| crystal | symmetry | system | method | remark | result | experiment |
|---|---|---|---|---|---|---|
| Co2S6Ta9 | P-62m | - | r2SCAN+rVV10 | - | ρ_calc 10.74 g/cm3; decomposition energy ΔEd (compound minus competing phases) -22 meV atom⁻¹; crystal binding energy relative to isolated atoms 6.92 eV/atom; electronic DOS g(EF) 0.40 per eV per atom | - |
| CaPb3Te4 | R-3m | neutral Pb vacancy | r2SCAN+rVV10 | - | M_tot(with vacancy) − M_tot(pristine) 0.00 μ_B | - |
| Co3SiY2 | R-3m | non-spin-polarized | r2SCAN | - | heat of formation -0.25 eV/atom | - |
| Mn5Al8 | I-43m | (100) surface | r2SCAN | - | E_surf 1.60 J/m^2 | - |
| In3IrSc4 | P4/mmm | - | r2SCAN+rVV10 | - | ρ_calc 7.29 g/cm3; decomposition energy ΔEd (compound minus competing phases) 80 meV atom⁻¹; crystal binding energy relative to isolated atoms 4.66 eV/atom; electronic DOS g(EF) 0.40 per eV per atom | - |
| BiGeTe3 | P-31m | - | r2SCAN | - | minimum anti-site pair energy 1.60 eV | - |
| Hg2ZnTe3 | Cc | - | HSE06 | - | theoretical minimum direct band gap 0.66 eV; theoretical band gap with SOC 0.36 eV | - |
| Al12Si | Im-3 | (532) surface | r2SCAN | - | E_surf 0.93 J/m^2 | - |
| N4ScZr3(100) slab | Pm-3m | - | the study of adsorption in HSE06 (starting from r2SCAN's structures) | on one of two sides that nearly tie | CO adsorption energy (HSE06) -0.854 eV | - |
| Ba2Ga3Sn | Fmmm | - | r2SCAN | - | average energy of a set of vacancies 1.72 eV | - |
| MoSi2-type Zr2Pd | I4/mmm | - | r2SCAN | - | ρ_calc 7.98 g/cm3; decomposition energy ΔEd (compound minus competing phases) -34 meV atom⁻¹; crystal binding energy relative to isolated atoms 5.64 eV/atom; electronic DOS g(EF) 0.61 per eV per atom | Zr2Pd (amorphous): density = 7.84 g/cm³ (melt-spun metallic glass, nominal composition) |
| LaAg2Ga3 | P6/mmm | (11-21) surface | r2SCAN | - | work function φ 3.97 eV | - |
| AgSbSr | P63/mmc | - | r2SCAN | - | theoretical minimum direct band gap 0.66 eV | - |
| Ga2O6Sr3 | I4/mmm | - | r2SCAN+rVV10 | - | vertical energy gap from the conduction band edge to the next band up 1.72 eV; smallest separation ΔE_min to the next band for near-edge hole states 0.08 eV; hole effective mass in the lightest direction 0.82 mₑ; magnitude of the exchange splitting of the valence band edge 0.00 eV; splitting between the top two valence bands at the VBM 0.12 eV | - |
| Cu3OPSe3 | Cm | Sn_P | the study of a defect (r2SCAN, against HSE06's band edges) | - | mid-gap defect formation energy in the most favourable chemical-potential limit 1.91 eV; defect formation energy at mid-gap on the lowest-energy site under the most favorable growth conditions 1.91 eV | - |
| Pb2Rb2Se3(010) slab | C2/c | - | the study of adsorption in HSE06+D4 (starting from r2SCAN+rVV10's structures) | - | H adsorption energy (HSE06+D4) 0.99 eV | - |
| CMg2Ni4(101) slab | I41/amd | non-spin-polarized | r2SCAN | - | work function φ 3.94 eV | - |
| AgIn2PSe2 | I-4m2 | - | r2SCAN+rVV10 | - | minimum anti-site pair energy 0.59 eV | - |
| CuS2Sm | P21/c | - | HSE06 | 4f levels left out | theoretical band gap 2.10 eV | - |
| AsCu3S2Se2 | C2 | - | RPBE | - | Ead of O using RPBE 1.80 eV; adsorption energy of CO calculated with the RPBE functional -0.42 eV; relative adsorption energy Ead(O) − Ead(CO) at the RPBE level 2.23 eV | - |
| natroxalate (C2Na2O4) | - | - | r2SCAN+rVV10 | - | ρ_calc 2.45 g/cm3; decomposition energy ΔEd (compound minus competing phases) 23 meV atom⁻¹; crystal binding energy relative to isolated atoms 5.31 eV/atom | - |
| O7Sn2Ta2 | Cmc21 | - | HSE06 | - | theoretical band gap 2.84 eV | - |
| Cu2Nb3(001) slab | I4/mmm | - | RPBE | - | Ead of O using RPBE -1.104 eV | - |
| zinc-blende AlAs | F-43m | (110) surface | r2SCAN | - | valence band maximum below the vacuum level 5.62 eV | AlAs (F-43m): ionisation energy = 6 eV |
| CS24Sc32Se8 | Fmm2 | non-spin-polarized | r2SCAN | - | ρ_calc 3.96 g/cm3; crystal binding energy relative to isolated atoms 5.46 eV/atom; electronic DOS g(EF) 0.408 per eV per atom | - |
| In32PoS15Se32 | Imm2 | - | HSEsol | - | volume 33.1 Å³/atom | - |
| NiIrSi | Pnma | - | r2SCAN | - | heat of formation -0.54 eV/atom | - |
| AsCu2(001) slab | P4/nmm | - | RPBE | - | Ead of H using RPBE 0.37 eV; Ead of O using RPBE 1.24 eV; DFT-RPBE ΔΔE_ads(H − O) -0.87 eV | - |
| CoLi2O20P4Ti4 | P1 | - | r2SCAN+U | - | shear modulus of elasticity 64 GPa; Young's modulus 160 GPa | - |
| BaPt5 | P6/mmm | (11-21) surface | r2SCAN | - | E_surf 1.47 J/m^2 | - |
| D03 CoFe3 | Fm-3m | H_i | r2SCAN | - | binding energy Eb of one inserted H atom -0.32 eV; relaxation volume of one H interstitial 2.6 Å³ | - |
| PrPdSb | P63/mmc | - | r2SCAN | - | shear modulus of elasticity 35 GPa; Young's modulus 92 GPa | - |